| Crystal | Symmetry | Case | Functional | Remark | Top optical phonon [cm⁻¹] |
|---|---|---|---|---|---|
| ordered Hg0.5Zn0.5S | P3m1 | in the unit cell of HgZnSe2 | LDA | without LO-TO splitting | 269 |